A Pd_{Hf} center in baddeleyite-type HfO₂ (charge -1, spin 1/2, about C1 symmetry, nucleus: O with 1 Pd at 1.97 Å and 2 Hf at 2.05 to 2.07 Å, 1.97 Å from the atom with the most spin) was studied in r2SCAN on HSE06 geometries, where its ¹⁷O quadrupolar coupling constant CQ equals -6.40 MHz and its local spin population from Voronoi analysis equals 0.012 electrons.

Within HISS, an O-vacancy–2F complex near the interface of an amorphous Al₂O₃ overlayer on monolayer WSe₂ (within non-crystalline Al₂O₃, 1.7 Å from interface no. 1) (remark: one site in one model; shallow levels aren't counted) is found to have an equilibrium defect charge for any Fermi-level position within the band gap of monolayer WSe₂ of 0.00 e.

HF₂⁻-induced Ge–O bond breaking in the oxidized-SiGe model compound Ge(OH)₃-OSiH₃ in water (4 additional explicit water molecules, 1 M etchant, associative mechanism) was studied in r2SCAN-D4/SMD//B3LYP-D4 (remark: this method missed its lab check; the change with temperature is unreliable), where its log₁₀(k_TST/s⁻¹) per bond (80 °C, [etchant] = 1 M) equals 6.7.

Within DFT-r2SCAN, diffusion of the O vacancy along the (01-12) twin boundary in corundum Al2O3 (charge 0) (remark: this method missed its lab check; not relaxed in its magnetic state) is found to have an Em along [011̄1̄] of 3.40 eV, a lowest-direction migration energy relative to bulk of -1.23 eV and a migration barrier in the easiest direction minus the bulk's, plus the segregation energy of -1.35 eV.

Within ωB97M-V/C-PCM//B3LYP-D4, the Si(OSiH₃)(SiH₃)₂-H cluster (model of silicon's native oxide) with its Si-H bond oxidized by H₂SO₅ in water (3 additional explicit water molecules, 1 M preassociated etchant, single-step oxidation) (remark: this method missed its lab check) is found to have a Gibbs free energy of association of the separated reactants into the reactant complex at 25 °C of 32.0 kJ mol⁻¹, a Gibbs energy of the transition state relative to the separated reactants (Si-O forms, H-O forms, Si-H breaks, O-O breaks and H transfer, 25 °C) of 130.9 kJ mol⁻¹ and a product-complex free energy at 25 °C, referenced to the free reactants of -416.2 kJ mol⁻¹.

The reaction Ga(NMe2)2* + F* + Ga(NMe2)3(g) → Ga(NMe2)3* + GaF(NMe2)2(g) at a top Ga atom (originally bonded to 3 N and 3 F) on F-covered GaN(0001) having three F atoms for each four uppermost Ga (lateral cell area of 1.40 nm²) was studied in rev-vdW-DF2//r2SCAN+rVV10 (remark: not checked against measurements; a state may be metastable; includes a rearrangement of the surface; the polar slab has an unscreened field), where its ΔE of ligand uptake equals 1.17 eV.

Within DFT-HSE06, an Al_{Si} center in zircon-type ZrSiO₄ (atoms exchanged with reservoirs of the pure elements) (remark: not checked against measurements) is found to have a formation energy (charge +1, Fermi level at VBM) of 3.08 eV.

An O atom (bonded to 4 In; 2.76 Å from the defect) at an O vacancy holding one H (charge +1; as H on metal; the missing O was bonded to 4 In; nearest metals In at 2.0 Å, In at 2.4 Å, In at 2.5 Å, In at 2.6 Å and In at 3.4 Å) in amorphous In2O3 was studied in LAK on r2SCAN geometries (remark: such values missed their lab check; a learned potential made the glass), where its oxygen-17 quadrupolar coupling C_Q equals 3.60 MHz.

A freestanding (110) thin film (t = 2.95 nm) of AlTi in P4/mmm (21 atomic layers thick, Al-terminated on both sides, indices refer to the four-atom unit cell) was studied in RPBE on rescaled r2SCAN geometries (remark: functionals differ widely on its moments), where its highest atom-resolved magnetic moment equals 0.00 Bohr magnetons.

Within DFT-HSE06, a Mn_{Ge} center in Ge₄Se₃S in P1̄ (chemically ordered alloy, 2i lattice site, coordination shell of 1 S and 2 Se with mean radius 2.53 Å) (remark: this charge state isn't settled) is found to have a nearest-neighbour distance dNN of Mn (neighbour: S), charge 0 of 2.44 angstrom, a displacement of Mn from the lattice site in charge state 0 of 0.49 angstrom, a nearest-neighbour distance dNN of Mn (neighbour: S), charge -1 of 2.50 angstrom and a displacement of Mn from the lattice site in charge state -1 of 0.41 angstrom.

an extra Ti atom in amorphous Pd80Si20 (relaxed from the largest voids, mean over sites) was studied in RPBE on r2SCAN geometries (remark: not checked against measurements; a learned potential made the glass; other atoms move most in some hops), where its dissolution energy at the saddle point of the lowest-barrier hop, relative to bulk Ti equals -0.41 eV.

An ordered monolayer of the amine C8H19N (R-NH2 → RNH2*, R = octyl) on clean iridium (111) surface (1-molecule cell, 3.93 molecules/nm²) was studied in rev-vdW-DF2 (remark: not checked against measurements), where its bare-substrate work function equals 5.78 eV.

Within HISS, the Mg_{Si}–P_{Si} complex in α-quartz SiO₂ in P3₂21 (total spin moment of 0 μB in the +1 charge state and 1 μB in the 0 charge state, with a metastable structure in the 0 charge state) (remark: it has rearranged away from the named sites) is found to have a generalized coordinate change ΔQ, charge states +1/0 of 12.38 amu^½ Å and a max. atomic displacement, +1/0 of 1.29 angstrom.

The F_{O}–F_{O} complex in rutile TiO₂ (charge +1, spin 1/2, about C1 symmetry, nucleus: O with 3 Ti at 1.86 to 2.02 Å, 2.02 Å from the atom with the most spin) was studied in r2SCAN on HSE06 geometries (remark: this charge is never the stable one), where its local spin population from Voronoi analysis equals 0.010 electrons.

Within LAK on r2SCAN geometries, an O atom (bonded to 2 In and 2 Ga at 1.97 to 2.21 Å) in amorphous In-Ga oxide (In:Ga = 1:1) (defect-free, quenched sample 6) (remark: such values missed their lab check; a learned potential made the glass) is found to have an oxygen-17 quadrupolar coupling C_Q of 1.73 MHz.

Within DFT-r2SCAN, Cd migration by the interstitial mechanism in WC in P-6m2 is found to have a Q_Bader(Cd), lowest-energy state of -0.18 e, a magnetic moment of Cd in the lowest-energy state of 0 Bohr magnetons, a defect-induced volume change upon relaxation, lowest-energy state of 21.0 Å^3, a d_min(Cd-C) in the lowest-energy configuration of 2.04 angstrom and a d_min(Cd-W) in the lowest-energy configuration of 2.34 angstrom.